Simulation summary

| Crystal | Space group | System | Functional | V/N [Å³ per atom] |
|---|---|---|---|---|
| ordered GaAs0.5Sb0.5 | P-4m2, #115 | P = 3 GPa | PET-OMAD-S (machine-learned potential) | 19.8 |
| RuCd2Al | Pm, #6 | - | GGA-PBEsol | 18.6 |